DFT results

Q: What does PBEsol give for Ag7 Ni2 Sn3 (space group P3m1, trigonal)?
A: The V/N is 17.7 Å3/atom.

Q: What does r²SCAN give for Ge1 Ni1 O2 (space group P1, triclinic) (4 GPa)?
A: The V/N is 10.3 Å3/atom.

Q: What does r²SCAN give for LiAgCu4Ga2S8 (space group Amm2) (-1% biaxial strain in the (010) plane)?
A: The V/N is 18.7 Å3/atom.

Q: What does PBEsol give for C4 O1 Sn5 (space group Immm, orthorhombic) (biaxially strained by +3% in the (001) plane)?
A: The V/N is 14.3 Å3/atom.

Task: estimate the PBEsol result for Ni3 V4 (space group P6/mmm, hexagonal).
Answer: V/N 11.8 Å3/atom

Task: estimate the r²SCAN+D3(BJ) result for C$_2$H$_4$P$_4$ (space group Cc, monoclinic).
Answer: V/N 16.4 Å3/atom

Q: What does SevenNet-0 (machine-learned potential) give for Co3 Mn1 Ni2 Pt2 (space group P$\bar{4}$m2, tetragonal) (8 GPa)?
A: The V/N is 11.7 Å3/atom.

Task: estimate the r²SCAN+SOC result for Ca1 Sr4 Zn1 (space group P4/mmm, tetragonal) (biaxially strained by -2.4% in the (001) plane).
Answer: V/N 43.2 Å3/atom

Task: estimate the PBEsol result for wurtzite-derived Zn$_2$PN$_3$.
Answer: V/N 10.4 Å3/atom

Q: What does MACE-MPA-0 (machine-learned potential) give for Ni1 Pd2 Sn4 (space group Cm, monoclinic) (biaxially strained by -1.5% in the (010) plane)?
A: The V/N is 20.1 Å3/atom.

Task: estimate the r²SCAN result for Mg4SiGeO8 (space group F-43m) (+1.5% biaxial strain in the (001) plane).
Answer: V/N 9.9 Å3/atom

Q: What does vdW-DF give for parkerite-type Pd$_3$Bi$_2$Se$_2$ (uniaxially strained by -1.5% along [001])?
A: The V/N is 24.1 Å3/atom.